According to DFT (r2SCAN), CaPd2Au4 intermetallic [#139] has a total magnetic moment per atom of 0.00 μB/atom.